Computed values

With r2SCAN+rVV10, we obtain for an MFM capacitor at V = 0 (film: Pca21 Hf0.5Zr0.5O2 (111), both electrodes: Ru (0001)) (6 cation planes thick, ordered alloy, hcp Ru strained to fit the film, abrupt single-domain model, polarization counted from cubic fluorite, with W in place of the metal of the electrode's first plane at its top interface, polarized away from the top interface, at the interface that the polarization points toward) (remark: not checked against measurements) a distance from the film's outermost cations to the electrode's first plane of 2.78 Å, a buckling of the electrode's first plane of 0.16 Å, a Bader charge of the nearer half of the electrode of -0.75 e/nm², a mean Bader charge of the film's outermost O of -1.27 e and a greatest height of the film's O beyond its outermost cations of 0.78 Å.
With rev-vdW-DF2//r2SCAN+rVV10, we obtain for the reaction CuCl2* + NH3(g) → CuCl2(NH3)* at a top Cu atom (originally bonded to 3 O) on bare CuO(111) (1.39 nm² cell) (remark: not checked against measurements; a state may be metastable; its electronic state is in doubt; r2SCAN+rVV10 distorts this crystal's cell) a reaction energy of the ligand's uptake of -0.65 eV.
With one-shot HSE06 on r2SCAN+rVV10 orbitals and geometries, we obtain for a vacuum-separated Hf0.5Zr0.5O2 (001) slab containing 6 cation layers and constructed from the monoclinic structure (space group P21/c) (alternate Hf and Zr planes, 2×1 cell, no passivation, 1 Mg for Hf and 1 V_O per 53 Å² of cell area, dopants in the topmost cation layer of the face with the lower vacuum level before doping) (remark: not checked against measurements) a solution energy (taking up rock-salt MgO and giving off monoclinic HfO2) of 0.012 eV per Mg.
With r2SCAN+rVV10, we obtain for the reaction O-H* + O-SiH2Me* → (O)2SiHMe* + H2 (later ligand exchange; following O-H* + SiH3Me → O-SiH2Me* + H2; the grafted Si is bonded to one O of the surface) on a-SiO2 surface, OH coverage 4.1 nm⁻² (1.45 nm² surface cell) (remark: this method missed its lab check on barriers; one patch of a glass that a learned potential made) an activation barrier of 1.30 eV and a reverse barrier (from the adsorbed products) of 2.09 eV.
Calculations on ferroelectric orthorhombic (Pca2_1) ZrO2 with 3.12% uncompensated oxygen vacancies (per O site) (Zr32O62 supercell of a (111) film at +2% biaxial strain, uniform switching path where polar and spacer layers trade places in function) with r2SCAN+rVV10 (remark: this method missed its lab check; real films switch at far lower fields) yield an intrinsic coercive field from the path's steepest slope (forward) of 8.4 MV/cm and an intrinsic coercive field from the path's steepest slope (backward) of 4.4 MV/cm.
Calculations on the aqueous cleavage of the Si-Si bond of Si(OH)3-SiH2SiH3 (a cluster model of silicon) by water (3 further explicit waters, in pure water, an alternative to the lowest path found, associative path) with r2SCAN-D4/SMD//B3LYP-D4 (remark: this method missed its lab check) yield a Gibbs energy barrier at 25 °C (largest rise from the reactants or any minimum reached first) of 87.3 kJ/mol.
Calculations on Sb migration by the vacancy mechanism in TiN [Fm-3m] (on N's site, paired with a vacancy of N) with r2SCAN (remark: not checked against measurements; activation energies built on it missed their lab check) yield a migration barrier (in all three dimensions) of 3.16 eV and a top of the highest hop in which the guest moves (above the lowest guest-vacancy pair) of 2.23 eV.
Calculations on the Mg_Si defect 3.4 Å beneath the Si/Ti-terminated (210) surface of TiSi (unit-cell axes b < c < a) with BEEF-vdW on rescaled rev-vdW-DF2 geometries (remark: the same calculation in rev-vdW-DF2 missed its lab check on pure metals) yield a substitution energy (Mg taken from solid Mg, Si returned to solid Si) of 2.84 eV and a segregation energy (from the like site 5.0 Å deep, negative if this site is favored) of 0.17 eV.
With r2SCAN on HSE06 geometries, we obtain for substitutional vanadium in C [Fd-3m, #227] (charge -1, spin 1, about Td symmetry, nucleus: C with 4 C at 1.53 to 1.55 Å, 4.38 Å from the atom with the most spin, mean of 12 alike) (remark: in a test radical the isotropic part was over 25% off the all-electron value) an isotropic ¹³C hyperfine coupling a of 1.05 MHz and an axial ¹³C hyperfine coupling b (A∥ = a + 2b) of 0.22 MHz.
Calculations on fluorine on the oxygen site adjacent to zinc on the indium site in bixbyite In2O3 (charge +1, spin 1/2, on the In site with 6 O at a mean 2.19 Å, about C1 symmetry, nucleus: O with 1 Zn at 2.06 Å and 3 In at 2.22 to 2.38 Å, with the most spin) with DD-PBE0 on HSE06 geometries yield an isotropic ¹⁷O hyperfine coupling a of -44.8 MHz, an axial ¹⁷O hyperfine coupling b (A∥ = a + 2b) of -69.1 MHz, a quadrupole coupling eQVzz/h of ¹⁷O of -8.03 MHz and a net spin on the atom (in its Voronoi cell) of 0.437 electrons.
With rev-vdW-DF2//r2SCAN+rVV10, we obtain for the reaction CH3* + H* → CH2* + H2(g) (elimination from an adsorbed fragment; the group's H leaves with the other site's H) at two bonded surface atoms (Si-CH3 and C-H) on 4H-SiC(11-20) passivated with hydrogen except at the sites involved (1.07 nm² supercell) (remark: not checked against measurements; the path's product lies well above the lowest) a reaction energy (to the separated products) of 4.18 eV, a reaction energy (to the adsorbed products, before desorption) of 4.12 eV and a desorption energy of the gaseous product of 0.06 eV.
Calculations on the aqueous-phase scission of the Si-C linkage by OH⁻ in the Si(OH)3-CH3 cluster representing an organosilicate low-κ dielectric (1 extra explicit H2O, 1 M etchant, associative mechanism) with r2SCAN-D4/SMD//B3LYP-D4 (remark: this method missed its lab check; B3LYP-D4 and ωB97M-V disagree, so the saddle may be misplaced; with so few waters the barrier may be far off) yield a Gibbs energy barrier at 25 °C (largest rise from the reactants or any minimum reached first) of 112.6 kJ/mol and a log10 of the Eyring rate per bond in s⁻¹ (25 °C, 1 mol/L of etchant) of -6.9.
With r2SCAN+rVV10, we obtain for a Nb adatom on Cu(110) (remark: the adatom is metastable, as it's lower once it enters or rearranges the surface; functionals disagree on its spin) a distance to the nearest Cu atom (at its lowest site) of 2.52 Å, a height above the clean surface's outermost atom (at its lowest site) of 1.28 Å, a Bader charge (at its lowest site) of 0.75 e and a magnitude of its Hirshfeld spin moment (at its lowest site) of 2.04 μB.
With r2SCAN, we obtain for a free-standing 2.93 nm thick (001) film of TaAs [I41md] (20 atomic layers, unlike faces with the top one Ta-terminated) (remark: not checked against measurements; magnetic here, unlike the bulk, perhaps spuriously) an excess energy over the bulk crystal (0 K) of 0.163 eV/atom and an excess energy per nominal surface area (0 K) of 2.21 J/m².
Calculations on substitutional nickel in diamond cubic Si [Fd-3m, #227] (q = -1, 1 unpaired spin) with r2SCAN (remark: rough, as its electronic state depends on the k-points) yield a displacement of Ni from the lattice site of 0.13 Å.
With r2SCAN, we obtain for an O atom (bonded to 3 Ga; 3.44 Å from the defect) at interstitial H (charge -1; as a hydroxyl; nearest metals Zn at 2.5 Å, Ga at 2.5 Å, Ga at 2.6 Å, Ga at 2.6 Å and Ga at 2.8 Å) in amorphous Ga-Zn oxide (Ga:Zn = 5:1) (remark: such values missed their lab check; a learned potential made the glass; metals trap two of the electrons) a quadrupole coupling C_Q of ¹⁷O of 4.49 MHz and a field-gradient asymmetry η of 0.69.